monoclinic Ge2Sb4Se3Te5 (space group Cm) | rev-vdW-DF2 | hole mass (harmonic mean over directions) 0.298 m_e
vulcanite (copper(II) telluride) (space group Pmmn), nanosheet, 2 ML | PBE+D3(BJ) | density of states within about 0.2 eV of the Fermi level 0.341 states/eV per atom
stishovite (silicon dioxide) (space group P42/mnm), (100) surface plane, 14.7 Å thick film | non-SCC DFTB (tight binding) | surface energy 0.88 J/m2; vs experiment: SiO2 (amorphous): mean surface energy = 0.259 J/m² (296 K, heat of solution)
tetragonal CdSrSbF (space group P4/nmm) | RPBE | formation energy -1.82 eV/atom
orthorhombic cobalt nickel silicide (CoNiSi4) (space group Pmmn), (100) surface plane, 5.7 Å thick film | MACE-MPA-0 (machine-learned potential) | surface energy 1.42 J/m2
Al2NP (space group R3m), (11-20) surface, 8.6 Å film | HSE06+D3(BJ) | calculated smallest direct gap 1.801 eV
WMo2 (space group Cmmm), (010) surface, 6.6 Å film | DFT-LDA | surface energy 3.51 J/m2
chalcopyrite zinc silicon phosphide, (110) surface plane, 13.4 Å thick film | GGA-PBE | electron affinity 4.65 eV
rhombohedral KYF4 (potassium yttrium tetrafluoride) (space group R-3m), (11-20) surface plane, 7.9 Å thick film | GGA-PBEsol | surface energy 0.40 J/m2
trigonal In3As2Sb (space group P3m1), (11-20) surface plane, 4.4 Å thick film | GGA-PBEsol | calculated band gap 1.33 eV
trigonal ordered Si0.5Ge0.375Sn0.125 (space group P3m1) | r²SCAN | density of states within about 0.4 eV of the Fermi level 0.087 states/eV per atom
rhombohedral tin cobalt oxide (SnCoO2) (space group R-3m), In on the Sn site, on 1 of 7 sublattice sites | GGA-PBEsol | substitution energy -0.29 eV